{"compound": "ordered Mg₀.₅Zn₀.₅O", "space_group": "P4̄m2", "method": "GGA-PBE", "electron band mass [mₑ]": 0.27}
{"compound": "ordered MoSe₀.₅S₁.₅", "system": "atomically thin sheet, +2.4% uniaxial strain along a shortest lattice vector", "method": "GFN1-xTB (tight binding)", "electron band mass [mₑ]": 0.54}
{"compound": "GaAl₂N₃", "space_group": "C222", "system": "+3% biaxial strain in the (100) plane", "method": "GLLB-SC", "electron band mass [mₑ]": 0.27}
{"compound": "Ga₃AlP₃As", "space_group": "Cm", "system": "+3% biaxial strain in the (010) plane, other dimensions held", "method": "GGA-PBEsol", "electron band mass [mₑ]": 0.08}